{"compound": "(110)-oriented Sc3RhGa2 surface", "space_group": "P4/mmm", "system": "slab thickness = 7.0 Å", "method": "optB88-vdW", "calculated band gap [eV]": 0.00}
{"compound": "NaH3Si2O6", "space_group": "Fdd2", "method": "r2SCAN+D3(BJ)", "calculated band gap [eV]": 5.82}
{"compound": "half-Heusler ErAuSn", "method": "HSE06 hybrid DFT", "calculated band gap [eV]": 0.00}
{"compound": "(11-20)-oriented KIrS2 surface", "space_group": "R-3m", "system": "slab thickness = 5.6 Å", "method": "r2SCAN+D3(BJ)", "calculated band gap [eV]": 0.00}
{"compound": "(100)-oriented CaMnFeGe2 surface", "space_group": "I-4m2", "system": "slab thickness = 3.9 Å", "method": "HSE06 hybrid DFT", "calculated band gap [eV]": 0.00}
{"compound": "Pd2Co2Ni2Si2Ge", "space_group": "Pm", "method": "PBEsol+DMFT", "calculated band gap [eV]": 0.00}
{"compound": "(100)-oriented Cs2PtH4 surface", "space_group": "P4_2/mnm", "system": "slab thickness = 9.1 Å", "method": "HSE06 hybrid DFT", "calculated band gap [eV]": 3.93}
{"compound": "(100)-oriented V7Si surface", "space_group": "I4/mmm", "system": "slab thickness = 10.5 Å", "method": "BEEF-vdW", "calculated band gap [eV]": 0.00}
{"compound": "Ni2AgSn4", "space_group": "R-3m", "method": "HSE06 hybrid DFT", "calculated band gap [eV]": 0.00}
{"compound": "MgCd2Se2Te", "space_group": "P3m1", "system": "(11-20) surface, 8.7 Å film", "method": "rMS-RPBEl", "calculated band gap [eV]": 1.96}
{"compound": "InSbTe3", "space_group": "Pnma", "method": "HISS", "calculated band gap [eV]": 1.02}
{"compound": "zinc-blende boron arsenide", "method": "GGA-PBEsol", "calculated band gap [eV]": 1.08, "measured": "band gap = 1.8 eV (approximate value)"}
{"compound": "TiNbRu2", "space_group": "P4/mmm", "method": "GGA-PBEsol", "calculated band gap [eV]": 0.00}
{"compound": "LaPdIn2", "system": "(001) film, about 11 Å thick, with Zn for the outermost In", "method": "HSE06 hybrid DFT", "calculated band gap [eV]": 0.00}
{"compound": "HfFeIr2CoNiGa2", "space_group": "I2_12_12_1", "method": "BEEF-vdW", "calculated band gap [eV]": 0.00}
{"compound": "LiCaAs", "system": "(001)-oriented slab, film thickness ~8 Å", "method": "HISS", "calculated band gap [eV]": 1.34}